DFT results

Crystal & Functional & Remark & Through-sheet diffusion barrier from the deepest site [eV] \\
\hline
one iridium atom on an unsupported 1T-PtSe$_2$ monolayer with two selenium vacancies, one on each side, at the closest possible distance & r²SCAN+rVV10 & not checked against measurements; leaving the opening costs more; a lower state that displaces an atom of the sheet isn't counted & 1.27 \\
single Zr adatom on a free-standing pristine InSe monolayer & RPBE on r²SCAN+rVV10 geometries & not checked against measurements; may not be converged; the highest hop lies on one face, not in the crossing; a lower state that displaces an atom of the sheet isn't counted & 1.53 \\